Calculated properties

## hexagonal La2O3 (P-3m1), substitutional zinc on the lanthanum site (Zn_La), charge 0, spin 1/2, about Cs symmetry, nucleus: La with 7 O at 2.31 to 2.70 Å, 2.7 Å from the atom with the most spin
DD-PBE0 on HSE06 geometries results
remark: a lower, rearranged state exists
net spin on the atom (in its Voronoi cell): 0.011 electrons

## the gas-phase dissociation Fe(CO)3(py) → Fe(CO)2(py) + CO, py: pyridine
PBE0-D3(BJ)//ωB97X-D3(BJ) results
remark: not checked against measurements
bond dissociation energy at 0 K: 1.51 eV

## Ge(100)-(2×1):H, one H per surface dimer atom, reaction Ge-H* + SiH(NMe2)3 → Ge-NMe2* + SiH2(NMe2)2 (ligand's swap with surface hydrogen), A = 1.28 nm² per surface cell
rev-vdW-DF2//r2SCAN+rVV10 results
remark: not checked against measurements
adsorption energy before reaction (negative if bound): -0.52 eV
reaction energy (from the separated reactants to the separated products): 0.55 eV
reaction energy (from the separated reactants to the separated products, at the best site found): 0.47 eV
reaction energy (from the separated reactants to the adsorbed products, before desorption): 0.09 eV
desorption energy of the gaseous product: 0.46 eV

## zinc-blende GaP (F-43m), vacancy of Ga, net spin 2 μB at charge -1 and 1 μB at charge -2
hybrid DFT (HSE06) results
remark: the carrier changes its orbital on the way; from an extrapolated curve; such barriers missed their lab check, and real ones can be far lower
classical capture barrier from the configuration-coordinate curves (hole capture at charge -2): 0.91 eV